{"compound": "Sr3SnS4", "space_group": "Pmm2", "method": "r2SCAN and r2SCAN+rVV10", "highest polar longitudinal frequency [cm-1]": 286}
{"compound": "Y3IrPt2Sn3", "space_group": "P-62m", "method": "DFT-r2SCAN", "phonon-limited resistivity at 300 K [μΩ cm]": 21}
{"compound": "ZrTa2N", "space_group": "P4/nmm", "method": "DFT-r2SCAN", "phonon-limited resistivity at 300 K [μΩ cm]": 33}
{"compound": "Y2NiCu", "space_group": "Amm2", "method": "DFT-r2SCAN", "highest phonon energy [meV]": 23}